| Compound | Symmetry | Case | Functional | Remark | Result |
|---|---|---|---|---|---|
| Ba2Si3O8 | C2/m | - | MACE-MPA-0 (machine-learned potential) | without LO-TO splitting | ω_max(Γ) 1012 cm⁻¹ |
| Co2InTa | P4/mmm | - | PBEsol+SOC | - | magnetic moment per atom 0.3 μB/atom |
| Mo2W2PdPt7 | Pmm2 | +0.75% biaxial strain in the (001) plane | r²SCAN | - | D(E) averaged from about 0.4 eV below to about 0.4 eV above E_F 0.546 states/eV per atom; energy relative to the unstrained structure 3.010 meV/atom; direction-averaged in-plane stress σ_ip (positive for tension) 4.260 GPa |
| C11H7N | P2_1 | +2.25% equibiaxial strain in (001) | HSE06+D3(BJ) | - | calculated energy gap 3.4 eV |